First-principles data

Compound  Symmetry  Functional  Remark  Magnetization M [μB per atom]
monoclinic MoZnO<sub>4</sub>  -  r2SCAN+U  -  0.0
MnZn8  I4/mmm  r2SCAN meta-GGA  -  0.0
tetragonal lead scandium selenide (PbSc<sub>4</sub>Se<sub>3</sub>)  I4/mmm  r2SCAN meta-GGA  -  0.0
tetragonal Ho<sub>4</sub>PS<sub>3</sub>  I4/mmm  r2SCAN meta-GGA  4f moments left out  0.0
tetragonal strontium titanium nitride (SrTiN<sub>2</sub>)  P4/nmm  r2SCAN+rVV10  -  0.0
tetragonal aluminum molybdenum oxide (Al<sub>2</sub>MoO<sub>6</sub>)  P4<sub>2</sub>/mnm  HSE06 hybrid DFT  -  0.0
BeZnSn2As4  I-42m  HSE06 hybrid DFT  -  0.0
tetragonal ordered Cd<sub>0.2</sub>Zn<sub>0.8</sub>Se  I-4  HSEsol  -  0.0